HSE06 on r2SCAN geometries gives an In atom (bonded to 5 O; to 6 O without the defect; 2.15 Å from the defect) at an O vacancy (charge +2; the missing O was bonded to 2 In and 1 Zn; nearest metals Zn at 1.5 Å, In at 2.1 Å, Zn at 2.7 Å, In at 2.9 Å and Zn at 3.1 Å) in amorphous In-Zn oxide (In:Zn = 2:1) (remark: such values missed their lab check, which had only other elements; a learned potential made the glass) a nuclear quadrupole interaction constant C_Q(¹¹⁵In) of -258 MHz.

LAK on r2SCAN geometries predicts that an In atom (bonded to 6 O; 3.25 Å from the defect) at an O vacancy with one H 2.8 Å away (charge -1; as H on metal; the missing O was bonded to 3 In; the metals nearest to the vacant site are In at 1.6 Å, In at 1.8 Å, In at 2.3 Å, In at 3.2 Å and Ga at 3.6 Å) in In-Ga-Zn oxide (amorphous, 3:1:1 metal atomic ratio) (remark: such values missed their lab check, which had only other elements; a learned potential made the glass; it may ionize in a larger cell; metals trap two of the electrons, and in HSE06 such forms are almost never as stable as charge +1) has a nuclear quadrupole interaction constant C_Q(¹¹⁵In) of 183 MHz.

LAK on r2SCAN geometries predicts that an In atom (bonded to 5 O; 3.05 Å from the defect) at interstitial H (charge -1; as a hydroxyl; nearest metals In at 2.6 Å, In at 2.8 Å, In at 2.8 Å, In at 2.8 Å and In at 2.8 Å) in amorphous InZnO_x (In/Zn = 5/1) (remark: such values missed their lab check, which had only other elements; a learned potential made the glass; it may ionize in a larger cell; metals trap two of the electrons, and in HSE06 such forms are almost never as stable as charge +1; includes a lasting rearrangement of the glass) has a nuclear quadrupole interaction constant C_Q(¹¹⁵In) of 215 MHz.

r2SCAN with semicore states predicts that an In atom (bonded to 6 O at 2.14 to 2.33 Å) in In-Ga-Zn oxide (amorphous, 10:1:1 metal atomic ratio) (quenched sample no. 5, free of defects) (remark: such values missed their lab check, which had only other elements; a learned potential made the glass) has a nuclear quadrupole interaction constant C_Q(¹¹⁵In) of -149 MHz.

DFT (r2SCAN) gives an In atom (bonded to 5 O; to 6 O without the defect; 3.82 Å from the defect) at an O vacancy holding two H (charge +2; as one H on metal and a hydroxyl; the missing O was bonded to 3 In and 1 Zn; nearest metals Zn at 1.9 Å, In at 2.1 Å, In at 2.2 Å, Ga at 3.7 Å and In at 3.8 Å) in amorphous In-Ga-Zn oxide (In:Ga:Zn = 2:1:2) (remark: such values missed their lab check, which had only other elements; a learned potential made the glass; the sign means little, as η is near 1) a nuclear quadrupole interaction constant C_Q(¹¹⁵In) of -337 MHz and an asymmetry parameter η of the electric field gradient tensor of 0.92.

LAK on r2SCAN geometries predicts that an In atom (bonded to 5 O; 2.99 Å from the defect) at interstitial H (charge -1; as a hydroxyl; nearest metals Ga at 2.5 Å, Ga at 2.6 Å, In at 2.8 Å, In at 3.0 Å and In at 3.1 Å) in amorphous InGaO_x (In/Ga = 1/2) (remark: such values missed their lab check, which had only other elements; a learned potential made the glass; metals trap two of the electrons, and in HSE06 such forms are almost never as stable as charge +1; includes a lasting rearrangement of the glass) has a nuclear quadrupole interaction constant C_Q(¹¹⁵In) of 200 MHz.

LAK on r2SCAN geometries gives an In atom (bonded to 6 O at 2.13 to 2.32 Å) in In-Ga-Zn oxide (amorphous, 3:2:1 metal atomic ratio) (quenched sample no. 8, free of defects) (remark: such values missed their lab check, which had only other elements; a learned potential made the glass) a nuclear quadrupole interaction constant C_Q(¹¹⁵In) of 190 MHz.

LAK on r2SCAN geometries predicts that an In atom (with a share of the trapped electrons; neighbours O at 2.16, 2.19, 2.26, 2.29 and 2.35 Å; nearest metal In at 2.75 Å; 2.08 Å from the defect) at an O vacancy (charge 0; the missing O was bonded to 4 In; nearest metals In at 1.8 Å, In at 2.1 Å, In at 2.3 Å, In at 2.7 Å and Ga at 3.7 Å) in amorphous InGaO_x (In/Ga = 2/1) (remark: such values missed their lab check, which had only other elements; a learned potential made the glass) has a nuclear quadrupole interaction constant C_Q(¹¹⁵In) of -250 MHz and an asymmetry parameter η of the electric field gradient tensor of 0.33.

HSE06 on r2SCAN geometries predicts that an In atom (bonded to 6 O; 3.00 Å from the defect) at interstitial H (charge -1; as a hydroxyl; nearest metals In at 2.5 Å, In at 2.6 Å, In at 2.7 Å, In at 2.9 Å and In at 3.0 Å) in amorphous-phase In2O3 (remark: such values missed their lab check, which had only other elements; a learned potential made the glass; it may ionize in a larger cell; metals trap two of the electrons, and in HSE06 such forms are almost never as stable as charge +1) has a nuclear quadrupole interaction constant C_Q(¹¹⁵In) of 203 MHz.

LAK on r2SCAN geometries gives an In atom (with a share of the trapped electrons; neighbours O at 2.18, 2.22, 2.37 and 2.41 Å; nearest metal Zn at 2.70 Å; 1.45 Å from the defect) at an O vacancy with one H 3.0 Å away (charge -1; as H on metal; the missing O was bonded to 1 In and 2 Zn; the metals nearest to the vacant site are In at 1.5 Å, Zn at 1.7 Å, Zn at 2.6 Å, Ga at 3.1 Å and Zn at 3.1 Å) in In-Ga-Zn oxide (amorphous, 1:1:4 metal atomic ratio) (remark: such values missed their lab check, which had only other elements; a learned potential made the glass; metals trap two of the electrons, and in HSE06 such forms are almost never as stable as charge +1) a nuclear quadrupole interaction constant C_Q(¹¹⁵In) of -233 MHz and an asymmetry parameter η of the electric field gradient tensor of 0.41.

LAK on r2SCAN geometries gives an In atom (bonded to 5 O at 2.08 to 2.20 Å) in amorphous In-Ga-Zn oxide (In:Ga:Zn = 2:3:1) (defect-free, quenched sample 4) (remark: such values missed their lab check, which had only other elements; a learned potential made the glass) a nuclear quadrupole interaction constant C_Q(¹¹⁵In) of -184 MHz.

DFT (r2SCAN) gives an In atom (bonded to 6 O; 3.64 Å from the defect) at an O vacancy (charge +2; the missing O was bonded to 4 In; nearest metals In at 2.0 Å, In at 2.6 Å, In at 2.6 Å, In at 2.7 Å and In at 3.6 Å) in In-Ga-Zn oxide (amorphous, 4:1:1 metal atomic ratio) (remark: such values missed their lab check, which had only other elements; a learned potential made the glass; includes a lasting rearrangement of the glass) a nuclear quadrupole interaction constant C_Q(¹¹⁵In) of 114 MHz and an asymmetry parameter η of the electric field gradient tensor of 0.89.